Calculated properties

r²SCAN predicts that the (210) surface of Mg2RuPtIn2 (P42/nnm) has a surface energy per unit area of 1.3 J m⁻².
r²SCAN predicts that the (1 0 0) surface of Fe$_{5}$Co$_{24}$ (I$\bar{4}$3m, no. 217) has a surface energy per unit area of 2.4 J m⁻².
r²SCAN predicts that the (1 0 0) surface of ScGaNb$_{2}$O$_{8}$ (P2, no. 3) (remark: perhaps lowered by a distortion) has a surface energy per unit area of 1.5 J m⁻².
r2SCAN+rVV10 predicts that the (211) surface of Sc3AlO (Pm-3m) has a surface energy per unit area of 1.7 J m⁻².
r²SCAN gives the (4 0 $\bar{1}$) surface of Ti$_{3}$SnO$_{8}$ (C2/m, no. 12) a surface energy per unit area of 0.5 J m⁻².
r²SCAN predicts that the (1 0 1) surface of NiP$_{2}$ (Pnnm, no. 58) (non-spin-polarized) has a surface energy per unit area of 0.9 J m⁻².
r2SCAN+rVV10 predicts that the (10$\bar{1}$7) surface of NiSnO$_{3}$ (R$\bar{3}$, no. 148) has a surface energy per unit area of 1.4 J m⁻².
r²SCAN predicts that the (0 0 1) surface of KBa$_{3}$O$_{2}$ (Pmmn, no. 59) has a surface energy per unit area of 0.1 J m⁻².